TiSr4N4 (P-1)
functional: Boltzmann equation in r2SCAN
ratio of coherence conductivity κ_c to total lattice thermal conductivity κ_L at 300 K (BTE with the r2SCAN functional): 13.06 %
κ_L,max/κ_L,min at 300 K (r2SCAN, BTE): 1.20
worst-direction phonon thermal conductivity k_ph at 300 K (Boltzmann transport, r2SCAN): 2.49 W/(m K)
mean relative phonon linewidth at 300 K (BTE, r2SCAN): 2.86 %
average lattice thermal conductivity at 300 K from the Boltzmann transport equation with r2SCAN: 2.71 W/(m K)
average lattice thermal conductivity at 300 K for a grain size of 50 nm (r2SCAN): 1.7 W/(m K)

Fe2Mg3O7 (Cmc21)
functional: r2SCAN+U
K_0: 160 GPa